1. ordered Sn0.5Ge0.5S0.5Se0.5, two-dimensional (2D) nanosheet: HSE (remark: doubtful) IP 4.85 eV
2. gallium selenide, two-dimensional (2D) nanosheet, cell parameters taken from GaTe: MS2 IP 5.84 eV
3. InSbSeTe2, two-dimensional (2D) nanosheet, cell parameters taken from BiSbSeTe2: WC (remark: doubtful) IP 5.47 eV
4. ordered InTe0.5Se0.5, two-dimensional (2D) nanosheet: GGA-PBEsol (remark: doubtful) IP 5.61 eV